Simulation summary

At the r2SCAN level, Ba4AcIr3O12 (space group C2/m) shows an effective mass of electrons of 3.60 mₑ.